Calculated properties

Calculations on the O$_{\mathrm{i}}$-v$_{\mathrm{Al}}$ associate in PdAl (space group P2$_1$3, No. 198) with LAK + defect scattering theory (remark: not checked against measurements; only metastable, as the same atoms are lower as a pair) yield a residual resistivity per atomic percent in the dilute limit of 61.7 μΩ cm per at.%.
Calculations on MoHCp(CO)3 adsorbed on Mo(110) precovered with 11.4 H per nm² (simulation cell of 1.75 nm² in the surface plane) with optB88-vdW//rev-vdW-DF2 (remark: the same calculation in rev-vdW-DF2 missed its lab check on clean surfaces; it may split as it lands) yield an adsorption energy E$_{ads}$ (negative = bound) of -4.24 eV.
With optB88-vdW//rev-vdW-DF2, we obtain for the elementary step cyclo[C(CH$_2$CH$_3$)CH$_2$CH$_2$CH$_2$CH]* → cyclo[C(CH$_2$CH$_3$)CH$_2$CH$_2$CHCH]* + H* on the Rh(100) surface (remark: the same calculation in rev-vdW-DF2 missed its lab check) a forward barrier E$_a$,fwd, referenced to the adsorbed reactant of 0.34 eV and a transition-state energy referenced to the vapour-phase reactant of -1.28 eV.
Calculations on an O vacancy near the interface of Al2O3 on Si(001) (0.5 Å into the amorphous Al2O3 from interface 2, the lower (001) face of Si against Al2O3, at a site bonded to 1 Al + 1 Si) with r²SCAN (remark: one site in one model; one charge is only metastable; includes a wider rearrangement of the stack; the same calculation in HSE06 missed its lab check) yield a +1/0 CTL with respect to the VBM of Si of -1.24 eV.
With rev-vdW-DF2 + harmonic transition-state theory, we obtain for subsurface O migration toward the Si-terminated (112) surface of tetragonal-phase WSi$_2$ (initial state: most stable site 2.15–4.3 Å deep, final state: most stable subsurface site down to 2.15 Å, moving atom: the most weakly adsorbed of 4 O per cell (4.8 nm⁻²), others remain adsorbed) (remark: not checked against measurements; a lower route may have been missed) a lg(k/s⁻¹) at 200 °C of 6.0, a lg(k/s⁻¹) at 300 °C of 7.3 and a lg(k/s⁻¹) at 400 °C of 8.1.
With a collision-limit estimate on PBE0-D3(BJ), we obtain for the gas-phase reaction [Cd(OMe)2]2 → 2 Cd(OMe)2 (remark: not checked against measurements) a log10 of the upper-bound first-order rate constant (s⁻¹) in the high-pressure limit at 200 °C of 2.8.
With PBEsol, we obtain for the band of the O-H stretch of OH bonded to Hf and Si (one mode per cell) at the reacting site after the step O-H* + Hf(NEt2)4 → O-Hf(NEt2)3* + HNEt2 on hydroxylated α-cristobalite SiO$_2$(101) (single silanols, 4.9 OH/nm²) (lateral cell size 1.6 nm²) (remark: not checked against measurements; the product may have lower forms) an I$_{IR}$ per cell (E ⊥ surface) of 31 km/mol.
With r2SCAN + T-matrix, we obtain for the point defect Li$_{\mathrm{Hf}}$ in monoclinic hafnium oxide (space group P2$_1$/c, No. 14) (net charge -3 e) (remark: not checked against measurements; the defect's scattering is probably a little low; a charged defect's resonance can depend on the cell's size; the host's anharmonic force constants fit less well than usual; rough, as an atom is too loosely held to be harmonic) a lowest frequency of resonant phonon scattering, identified from phase shifts, sharp or broad of 4.5 THz.
With HSE06, we obtain for the point defect Au$_{\mathrm{Zn}}$ in wurtzite zinc oxide (total magnetic moment 1 μB for q = +2 and 0 μB for q = +1) (remark: such energies were too low in their lab check) an E$_{em}$^vert (e⁻ capture, initial q = +2) of 1.78 eV and a vertical excitation energy from the VBM to the defect level, initial charge state +2 of 0.76 eV.
Calculations on an unsupported (0001) film with a thickness of 0.7 nm, made of Ti (titanium) (space group P6$_3$/mmc, No. 194) (3-layer slab) with RPBE on rescaled r2SCAN geometries (remark: functionals differ widely on its moments) yield a highest atom-resolved magnetic moment of 0.66 Bohr magnetons, a minimum local magnetic moment (negative if antiparallel to the largest) of -0.13 Bohr magnetons and a Σμ_i over all atoms in the 3-atom cell of 1.19 Bohr magnetons.
With r2SCAN on r2SCAN+rVV10 geometries, we obtain for a surface O atom (bonded to 2 Zr, and to Zn of the adsorbate; 0.1 Å above the adsorbate-free surface's top heavy atom; one of 2 alike) beside the adsorbed product of the step ZnEt* → Zn* + Et* (earlier: ZnEt2 dissociates at its bond to Et) on bare monoclinic ZrO2(-111) (coverage 0.75 per nm²) (remark: the product may have lower forms) a Bader atomic charge q(O) in the electronic ground state of -1.24 e, a Bader charge on O in the core-hole state, including the charge of the hole of -0.77 e and a range of initial-state O 1s core-level shifts among like atoms (max − min) of 0.34 eV.
Calculations on an In atom (bonded to 5 O at 2.06 to 2.19 Å) in amorphous indium gallium zinc oxide with an atomic ratio of In:Ga:Zn = 1:2:1 (defect-free quenched configuration #8) with r2SCAN with semicore states (remark: such values missed their lab check, which had only other elements; a learned potential made the glass) yield a quadrupole coupling constant C_Q of ¹¹⁵In of 92 MHz.
With HSEsol, we obtain for the point defect Nb$_{\mathrm{Ga}}$ in wurtzite gallium nitride (global-minimum configuration found for each charge state) (remark: not checked against measurements) a relaxation volume ΔV$_{rel}$ of the 0 charge state of 6.5 Å3, a dE_f/dε for biaxial strain in the (001) plane, tension positive, q = 0 of -191 meV/% and a formation energy change per unit tensile strain under [100] uniaxial stress, defect charge 0 of -64 meV/%.
Calculations on an O atom (bonded to 2 Si at 1.65 to 1.66 Å with an angle of 160°; 2.7 Å from the defect's centre; 2.4 Å into the amorphous SiO2 from the Si0.75Ge0.25/SiO2 interface at the channel's upper face) at a Si dangling bond (backed by one Ge, one O and one Si) with added OH (charge 0; 0.2 Å into the amorphous SiO2 from the Si0.75Ge0.25/SiO2 interface at the channel's upper face) in a stack of HfO$_2$/SiO$_2$ bilayer on (001)-oriented Si$_{0.75}$Ge$_{0.25}$ epitaxially strained to the Si lattice with r2SCAN ΔSCF on HSE06 geometries (remark: atoms' shifts narrowly missed their lab check; one small model of the interface; the alloy is an ordered stand-in) yield an O 1s binding energy shift with respect to the same atom without the defect of 0.21 eV.
With r2SCAN ΔSCF on HSE06 geometries, we obtain for a Si atom (bonded to 4 O at 1.61 to 1.66 Å; bonded to the added O; 1.7 Å into the amorphous SiO2 from the interface) at interstitial O (charge -2; 0.4 Å into the amorphous SiO2 from the interface) in a stack of amorphous SiO$_2$ with an amorphous Al$_2$O$_3$ overlayer (remark: atoms' shifts narrowly missed their lab check; one small model of the interface; includes a wider rearrangement of the stack; atoms move off their sites; a lower structure may be missing; the frozen core made Si's shifts 12% too large in test molecules) a Si 2p binding energy shift with respect to the same atom without the defect of -0.80 eV.
Calculations on substitutional Ir solute on the Hf site at the (0001) deformation fault (I2) in Hf (hafnium) (space group P6$_3$/mmc, No. 194) with RPBE on r2SCAN geometries (remark: not checked against measurements; a lower structure may be missing) yield an E$_{seg}$ at the site nearest the fault plane, negative for binding of -0.098 eV and a segregation energy at the lowest-energy site near the fault (negative = bound) of -0.169 eV.
With r²SCAN, we obtain for an O atom (bonded to 3 Ga; 3.81 Å from the defect) at an O vacancy (charge +2; the missing O was bonded to 2 In and 2 Ga; nearest metals Ga at 1.7 Å, Ga at 2.2 Å, In at 2.5 Å, In at 2.9 Å and Ga at 3.1 Å) in amorphous In-Ga oxide (In:Ga = 1:5) (remark: such values missed their lab check; a learned potential made the glass; includes a lasting rearrangement of the glass) a ¹⁷O quadrupole coupling C_Q (eQV_zz/h) of 5.06 MHz and a quadrupole asymmetry parameter η of 0.18.
Calculations on the reaction CHCCHCHCHO* → CHCCHCHCO* + H* on Pt(111) with r2SCAN+rVV10//rev-vdW-DF2 (remark: not checked against measurements) yield a ΔE$_r$ (each adsorbed species calculated separately) of -0.79 eV.
Calculations on the gas-phase oxidative addition Ru(PhEt) + H2S → RuH(PhEt)(SH) (PhEt: ethylbenzene) with ωB97X-D3(BJ) yield a q(Ru) (Hirshfeld, product) of 0.25 e.
Calculations on Li on Ga's site in Ga3AlP4 (space group P-43m) (an ordered alloy) with HSE06 (remark: may be too deep) yield an acceptor ionization energy (0/−) of 0.28 eV, an E$_{CBM}$ - E(0/−) of 2.00 eV, an E(−/2−) - E$_{VBM}$ of 0.67 eV and an E$_{CBM}$ - E(−/2−) of 1.61 eV.
Calculations on layered hexagonal ZnO co-doped with 8.33 cat% Na and 8.33 cat% In, held flat (fully relaxed, single Zn$_{40}$Na$_4$In$_4$O$_{48}$ SQS) with LDA (remark: not checked against measurements) yield a cell length a of 3.431 Å and a lattice constant c of 4.436 Å.
Calculations on thermal ALD of PtSi on Si-terminated PtSi(011) (axes b < a < c) from Pt(CH3)2(cod), then SiH2Cl2 (doses: 10 Pa for 2 s then 100 Pa for 10 s, with 5 s purges, cod: 1,5-cyclooctadiene) with a mean-field microkinetic model on optB88-vdW//rev-vdW-DF2 (worse than guessing on published processes) (remark: this model missed its lab check; growth from the precursor alone may be false; the model has no sink for the precursor's carbon, so any that stays limits growth; some by-products' volatility is assumed; saturation is unsure, as dense layers rebuild the surface; no growth of PtSi; that may be false, as this functional puts deposition too far uphill) yield a net Pt deposition per ALD cycle at 200 °C of 0.00 atoms/nm² and a net Si deposition per ALD cycle at 200 °C of 0.00 atoms/nm².
With HSE06 on r2SCAN geometries, we obtain for an O atom (neighbours Ga at 1.84 Å (which has 4 O), Ga at 1.88 Å (3 O), Zn at 1.94 Å (4 O); 2.94 Å from the defect) at an O vacancy (charge 0; the missing O was bonded to 3 Ga; nearest metals Ga at 1.4 Å, Ga at 1.9 Å, Ga at 2.7 Å, Zn at 3.2 Å and Ga at 3.5 Å) in amorphous Ga-Zn-O with Ga:Zn = 2:1 (remark: such values missed their lab check; a learned potential made the glass) a ¹⁷O quadrupole coupling C_Q (eQV_zz/h) of 4.92 MHz and a quadrupole asymmetry parameter η of 0.33.
Calculations on Mg at the coincidence-site interface formed by joining Cu(111) to W(110) (one impurity atom per 1.11 nm², near-coincidence match of 10:8 surface cells, in-plane rotation 5.3°, misfit accommodated by straining the tungsten -0.3% and -2.3%) with r²SCAN (remark: this method missed its lab check; an idealized interface, with no sites tried inside the W; the conductor would break within itself first) yield an effect of solute on work of separation, per solute atom, Rice-Wang (positive = cohesion-enhancing, negative = embrittling), Cu-side fracture surface carrying the solute of -0.51 eV and a change in work of separation per unit area (solute on the Cu fracture surface) of -0.07 J/m².